Calculated properties

rVV10 predicts that an atomically thin sheet of rhombohedral AsCdISr in R-3m, No. 166 (1L) has a valence band maximum below the vacuum level of 5.56 eV.
DFT (r2SCAN) predicts that neutral C in an interstitial position in tetragonal Al10Cu2MoW3 in P4/mmm, No. 123 (32-atom host supercell) has a largest host-atom relaxation distance of 0.132 angstrom.
r2SCAN+D3(BJ)-ATM gives a neutral Cu vacancy (next to 4 Cu and 8 Pt) in Pt4Cu3Sn in I4/mmm (32-atom cell) a near-Fermi-level density of states (DOS, window half-width ≈ 0.4 eV) of 0.383 states/eV per atom.
SOGGA11 gives a neutral Ga monovacancy in orthorhombic GaInSSe in Pmn21, No. 31 (relative to the pure elements, supercell of 32 atoms) (remark: doubtful: it includes the strain energy of another functional's geometry) a formation energy E_f of 3.18 eV.
MACE-MPA-0 (machine-learned potential) gives orthorhombic Ge3Ni2Pd4 in Amm2, No. 38 a formation enthalpy of -0.39 eV/atom.
DFT (PBEsol) predicts that hexagonal AlCu6Sn in P-6m2, No. 187 has a mean atomic volume of 13.0 Å^3/atom.
DFT (r2SCAN) gives orthorhombic Ca2MgNi2 (1 0 0) in Immm, No. 71 (slab thickness = 8.3 Å) a surface energy of 0.97 J/m2.
DFT (r2SCAN) gives a neutral In-on-Nb antisite defect in tetragonal InNb2 in I4/mmm, No. 139 (Nb-rich case, periodic cell with 27 atoms) a formation energy E_f of 0.59 eV.
DFT (PBEsol) gives In on the Pb site (site 1 of 2) in orthorhombic lead(II,IV) oxide in Pbam, No. 55 (1 in every 12 substituted) an energy of substitution of -0.71 eV.
DD-RSH-CAM predicts that Ge substituting for S (site 4 of 5) in ZnS in Cm (1 in 20) (remark: doubtful) has a calculated largest eigenvalue gap in the neighborhood of the Fermi level of 1.217 eV, a total magnetic moment per cell of 0.500 μB and a largest atomic spin magnetic moment of 0.162 μB. Measurements on undoped ZnS (β, F-43m) find a band gap of 3.6 eV (0 K).
DFT (r2SCAN) gives BaAsF in C2/m a formation enthalpy of -2.49 eV/atom.
DFT (r2SCAN) gives tetragonal Ir2V (1 0 1) in I41/amd, No. 141 (slab thickness = 7.4 Å) (remark: doubtful) a workfunction of 4.68 eV.
PET-MAD-S 1.6 (machine-learned potential) predicts that tetragonal Al2S2Se in I41md, No. 109 has an incompressibility of 32 GPa.
PBEsol+DMFT predicts that monoclinic FeMnO8Ti3 in Cm, No. 8 (remark: not the ground state) has a largest screened d-shell local moment in the paramagnetic phase of 4.829 μB and a largest instantaneous d-shell magnetic moment of 4.846 μB.
hybrid DFT (HSE06) gives a neutral Cu-on-Ag antisite (site 4 of 4) in Ag8Cu in P-3m1 (36-atom cell, Ag-rich) (remark: doubtful: it includes the strain energy of another functional's geometry) a formation energy E_f of -0.09 eV.
hybrid DFT (HSE06) gives hexagonal Be2Ru (10-10) in P63/mmc, No. 194 (slab thickness = 3.7 Å) a near-Fermi-level density of states (DOS, window half-width ≈ 0.2 eV) of 0.384 states/eV per atom.
DFT (r2SCAN) predicts that hexagonal Ge3Hf5 in P63/mcm, No. 193 has a near-Fermi-level density of states (DOS, window half-width ≈ 0.4 eV) of 0.454 states/eV per atom.
rVV10 predicts that an atomically thin sheet of rhombohedral uranyl difluoride in R-3m, No. 166 (4 monolayers) has a cleavage energy of 0.26 J/m2.
DFT (PBEsol) gives a neutral Au monovacancy (next to 8 Au and 4 Nb) in tetragonal AgAu4Nb in P4/mmm, No. 123 (24-atom host supercell) a near-Fermi-level density of states (DOS, window half-width ≈ 0.4 eV) of 0.534 states/eV per atom.
mBEEF predicts that a neutral H vacancy (site 1 of 4) in Cs2NH5 in Cm (32-atom cell, from the pure elements) (remark: doubtful: it includes the strain energy of another functional's geometry) has a formation energy E_f of 0.97 eV.
hybrid DFT (HSE06) predicts that a neutral Pt-on-Au antisite defect in orthorhombic AuCa2Pt in Amm2, No. 38 (relative to the pure elements, supercell of 24 atoms) (remark: doubtful: it includes the strain energy of another functional's geometry) has a formation energy E_f of -0.41 eV.
DFT (r2SCAN) gives Cr on the Si site (site 3 of 4) in monoclinic N4Si2Sn in Pm, No. 6 (1 in every 8 substituted) a unit-cell parameter a of 7.894 angstrom, a b of 3.099 angstrom, a unit cell dimension c of 8.049 angstrom, a ⟨dNN⟩ (dopant site, 4-fold coordination) of 1.828 angstrom and a relative change in volume per atom of 1.717 %.
DFT (r2SCAN) gives tetragonal Ga2PoSe4 (1 0 0) in I4/m, No. 87 (slab thickness = 3.8 Å) a surface energy of 0.41 J/m2.
DFT (PBEsol) predicts that monoclinic Ge4Hf3Pd4Zr in Pm, No. 6 has a mean atomic volume of 16.5 Å^3/atom.
N12 gives trigonal Cl2Cu3H6MgO6 in P-3m1, No. 164 a largest atomic spin magnetic moment of 0.580 μB.
r2SCAN+rVV10 predicts that a neutral O monovacancy in cubic AgO8Pd6Y in Pm-3, No. 200 (relative to the pure elements, supercell of 32 atoms) has a formation energy E_f of 3.05 eV.
HSE12s gives a neutral Al vacancy (next to 1 As and 3 P) in In2AlP2As in Cm (36-atom cell) a calculated largest eigenvalue gap in the neighborhood of the Fermi level of 0.477 eV, a total magnetic moment per cell of 1 μB and a largest atomic spin magnetic moment of 0.200 μB.
hybrid DFT (HSE06) predicts that monoclinic strontium iron niobate (0 1 0) in P21/c, No. 14 (slab thickness = 11.1 Å) (remark: not the ground state) has a largest atomic spin magnetic moment of 4.103 μB.
OFR2 predicts that a neutral Ta vacancy (next to 1 Mo and 7 W) in Ta6W5Mo in Immm (24-atom cell) has a near-Fermi-level density of states (DOS, window half-width ≈ 0.4 eV) of 0.840 states/eV per atom.
DFT (PBEsol) gives Mg4As3P5 in P1 a formation enthalpy of -0.29 eV/atom.
DFT (r2SCAN) gives a neutral Sn vacancy in SnSi6 in C2/m (42-atom cell) a mean outward relaxation of the nearest neighbours around the defect of -0.239 angstrom and a largest host-atom relaxation distance of 0.585 angstrom.
MGGAC gives an atomically thin sheet of triclinic GaS2 in P-1, No. 2 (3 monolayers) a calculated bandgap of 1.96 eV.